Compound  Symmetry  System  Functional  Remark  Result
SrTi3O6  R32, #155  -  MACE-MPA-0 (machine-learned potential)  -  lowest zone-center optical phonon frequency (negative if imaginary) -264.1 1/cm
Co2PtSi6  Immm  -  MACE-MPA-0 (machine-learned potential)  -  lowest zone-center optical phonon frequency (negative if imaginary) 83.73 1/cm
CdI2-type SnSe2  -  +1% (0001) biaxial strain  vdW-DF  -  lowest zone-center optical phonon frequency (negative if imaginary) 115.9 1/cm
ScPb2TaO6  Amm2, #38  +1.2% (010) biaxial strain  PBEsol  -  lowest zone-center optical phonon frequency (negative if imaginary) 45.49 1/cm
YScAlN3  P3m1, #156  -  PET-MAD-S 1.6 (machine-learned potential)  -  lowest zone-center optical phonon frequency (negative if imaginary) 151.3 1/cm
tetragonal SnP  -  -3% (001) biaxial strain  PET-MAD-S 1.6 (machine-learned potential)  -  lowest zone-center optical phonon frequency (negative if imaginary) 247.2 1/cm
B2NP  Cm, #8  -  GFN1-xTB (tight binding)  -  lowest zone-center optical phonon frequency (negative if imaginary) 260.8 1/cm
CaSrTi2O6  P4/mmm, #123  -  PBE  -  lowest zone-center optical phonon frequency (negative if imaginary) -139.0 1/cm; direction-averaged optical dielectric constant 6.321; isotropically averaged refractive index n(λ → ∞) 2.514; ne − no 0.000
trigonal Te  -  +2% (0001) biaxial strain  r²SCAN+D3(BJ)  -  lowest zone-center optical phonon frequency (negative if imaginary) 86.31 1/cm
Mn6IrNiN2  P4/mmm  -  r2SCAN  -  lowest zone-center optical phonon frequency (negative if imaginary) -123.7 1/cm
Na2PdC2  P-3m1  +2.4% biaxial strain in the (0001) plane  LDA  -  lowest zone-center optical phonon frequency (negative if imaginary) 84.74 1/cm
ordered Sn0.5Ge2.5N4  F-43m, #216  -  PET-MAD-S 1.6 (machine-learned potential)  -  lowest zone-center optical phonon frequency (negative if imaginary) 152.9 1/cm
NbNBr  Cmmm, #65  -  PET-OMat-S (machine-learned potential)  -  lowest zone-center optical phonon frequency (negative if imaginary) -228.6 1/cm
Pb2ScNbO6  P4/mmm  -  MACE-MPA-0 (machine-learned potential)  -  lowest zone-center optical phonon frequency (negative if imaginary) -208.9 1/cm
zinc-blende InN  -  +3% (111) biaxial strain  PBEsol  -  lowest zone-center optical phonon frequency (negative if imaginary) 416.4 1/cm
wurtzite HgTe  -  +1.5% (11-20) biaxial strain  LDA  -  lowest zone-center optical phonon frequency (negative if imaginary) 20.04 1/cm
CdAuAlSe4  R3m  -  MACE-MPA-0 (machine-learned potential)  -  lowest zone-center optical phonon frequency (negative if imaginary) 11.10 1/cm
rutile TiO2  P42/mnm  +1% biaxial strain in the (001) plane  PBEsol  doubtful  lowest zone-center optical phonon frequency (negative if imaginary) 44.14 1/cm
Nb3V3Ru2  R3m, #160  -  PET-OMat-S (machine-learned potential)  -  lowest zone-center optical phonon frequency (negative if imaginary) 133.8 1/cm
L10 PtZn  P4/mmm, #123  -  LDA  -  lowest zone-center optical phonon frequency (negative if imaginary) 165.0 1/cm
MgIr2Al  Fm-3m, #225  -  MACE-MPA-0 (machine-learned potential)  -  lowest zone-center optical phonon frequency (negative if imaginary) 149.0 1/cm
rhombohedral AgBiSe2  R-3m  -  PET-MAD-S 1.6 (machine-learned potential)  -  lowest zone-center optical phonon frequency (negative if imaginary) 58.86 1/cm
Li12Sc4SO11  Amm2, #38  -  PBEsol  -  lowest zone-center optical phonon frequency (negative if imaginary) -193.6 1/cm
rutile SnO2  P42/mnm  +3% uniaxial strain along [001]  LDA  -  lowest zone-center optical phonon frequency (negative if imaginary) 66.43 1/cm
ordered Ge0.25Si0.75  P2/m, #10  -2.4% equibiaxial strain in (100), other strain components zero  GFN1-xTB (tight binding)  -  lowest zone-center optical phonon frequency (negative if imaginary) 61.43 1/cm
MoSSe  P-6m2  -1.6% uniaxial strain along [1-100]  CHGNet 0.3.0+D3(BJ) (machine-learned potential)  -  lowest zone-center optical phonon frequency (negative if imaginary) 20.06 1/cm
ScNbH2  Pmmm, #47  +0.8% uniaxial strain parallel to [100]  MACE-MPA-0 (machine-learned potential)  -  lowest zone-center optical phonon frequency (negative if imaginary) 121.1 1/cm
ZrSiO4  F-43m, #216  -0.5% (110) biaxial strain  PBEsol  doubtful  lowest zone-center optical phonon frequency (negative if imaginary) 24.59 1/cm
Sc2InAlN4  C2/m, #12  [100] axis strained by +2.4%, remaining dimensions unchanged  PBE  -  lowest zone-center optical phonon frequency (negative if imaginary) 128.6 1/cm
CaTi2SnO6  P4/mmm, #123  keeping the PbTi2SnO6 lattice  MACE-MPA-0+D3(BJ) (machine-learned potential)  -  lowest zone-center optical phonon frequency (negative if imaginary) -178.9 1/cm
NaLaTi2O6  Fm-3m, #225  -  SevenNet-0 (machine-learned potential)  -  lowest zone-center optical phonon frequency (negative if imaginary) -170.9 1/cm
wurtzite InSb  -  -  BLYP  -  lowest zone-center optical phonon frequency (negative if imaginary) 32.53 1/cm